AsS₂ (C2/m, monoclinic) / r2SCAN+D3(BJ) / ⟨d⟩ from the As site to its 5 NNs: 2.526 Å